Computed values

Calculations on TaW5Ti in Fmm2 with DFT (r2SCAN) yield a formation energy per atom of 0.0 eV/atom. Calculations on Pb4SbAsBr2 in I-4m2 with LAK (remark: doubtful: it includes the strain energy of another functional's geometry) yield a formation energy per atom of -0.5 eV/atom. With MACE-MPA-0 (machine-learned potential), we obtain for CoIrMo2 in P4/mmm a formation energy per atom of -0.1 eV/atom. Calculations on Ga2Sc in Cmcm with hybrid DFT (HSE06) (remark: doubtful: it includes the strain energy of another functional's geometry) yield a formation energy per atom of -0.5 eV/atom. With r2SCAN+D3(BJ), we obtain for PdGeS4 in P2/m a formation energy per atom of -0.4 eV/atom. Calculations on Cr3Ta5 in P4/mmm with PET-OMat-S (machine-learned potential) yield a formation energy per atom of 0.0 eV/atom. With DFT (PBEsol), we obtain for Ni3CoFe4B4 in Amm2 a formation energy per atom of -0.3 eV/atom. With DFT (r2SCAN), we obtain for Cs2TlAlCl6 in Fm-3m a formation energy per atom of -1.9 eV/atom. With DFT (r2SCAN), we obtain for Li3MgIr4Zn4 in Cm a formation energy per atom of -0.2 eV/atom. With rev-vdW-DF2, we obtain for NbTaS4 in P1 a formation energy per atom of -1.2 eV/atom. With DFT (LDA), we obtain for V2FePt5 in P-4m2 (remark: doubtful: it includes the strain energy of another functional's geometry) a formation energy per atom of -0.4 eV/atom. Calculations on In8As7Sb in R3 with DFT (LDA) yield a formation energy per atom of -0.1 eV/atom. With BEEF-vdW, we obtain for Zr6SiP2 in P-62m (remark: doubtful: it includes the strain energy of another functional's geometry) a formation energy per atom of -0.9 eV/atom. With PET-MAD-S 1.6 (machine-learned potential), we obtain for NbC in P-6m2 a formation energy per atom of -0.3 eV/atom. Experiment gives NbC (Fm-3m) a formation enthalpy of -140.7 kJ/mol (298 K). Calculations on B4 MgS with PET-OMAD-S (machine-learned potential) yield a formation energy per atom of -1.4 eV/atom. Measurements on MgS (Fm-3m) find a formation enthalpy of -82 kcal/mol. With PET-MAD-S 1.6+D3(BJ) (machine-learned potential), we obtain for C28H14I2N4 in P-1 (remark: doubtful: it relaxed to a cell whose proportions differ from the given one's by over 8%) a formation energy per atom of 0.1 eV/atom. Calculations on C4H4BI3N2 in P-1 with r2SCAN+D3(BJ) yield a formation energy per atom of -0.2 eV/atom. Calculations on Pt3ReO6 in Cmmm with hybrid DFT (HSE06) yield a formation energy per atom of -0.4 eV/atom. Calculations on Ni3Co3GeSi5 in Pmm2 with DFT (r2SCAN) (remark: doubtful: it includes the strain energy of another functional's geometry) yield a formation energy per atom of -0.3 eV/atom. With hybrid DFT (HSE06), we obtain for NiTiSrAs2 in I-4m2 (remark: doubtful: it includes the strain energy of another functional's geometry) a formation energy per atom of -1.0 eV/atom. With DFT (r2SCAN), we obtain for CsLi3Ta4S12 in Im-3 a formation energy per atom of -1.1 eV/atom. With MACE-MPA-0+D3(BJ) (machine-learned potential), we obtain for InSiS3 in P-31m a formation energy per atom of -0.7 eV/atom. With rev-vdW-DF2, we obtain for RuMnSe2 in P-4m2 a formation energy per atom of -0.2 eV/atom. With DFT (PBEsol), we obtain for AuKRbBr4 in Pmmm a formation energy per atom of -1.2 eV/atom. With rev-vdW-DF2, we obtain for Sn3S2Se2Te2 in P3m1 (ordering with P3m1 symmetry, 0% of pairs unlike) a formation energy per atom of -0.3 eV/atom. Calculations on IrWNb2O8 in Imm2 with DFT (PBEsol) yield a formation energy per atom of -2.1 eV/atom. With hybrid DFT (HSE06), we obtain for SrCaNI in P-3m1 a formation energy per atom of -1.2 eV/atom. Calculations on PtAgNi8La4Sb6 in I-42m with SevenNet-0 (machine-learned potential) yield a formation energy per atom of -0.6 eV/atom. Calculations on Al2CoIr2FeMn2 in P-4m2 with AM05 (remark: doubtful: it includes the strain energy of another functional's geometry) yield a formation energy per atom of -0.4 eV/atom. With DFT (r2SCAN), we obtain for Ba4TeSI2 in P-1 a formation energy per atom of -2.0 eV/atom. With DFT (PBEsol), we obtain for SnInSb in Cm a formation energy per atom of 0.0 eV/atom. Calculations on ZrW3S7Te in P3m1 with r2SCAN+D3(BJ) yield a formation energy per atom of -0.9 eV/atom.